* FeSb₃ in Im3̄, ε_[111] = -0.8%, uniaxial: DFT-PBE net magnetic moment 0.25 μB per atom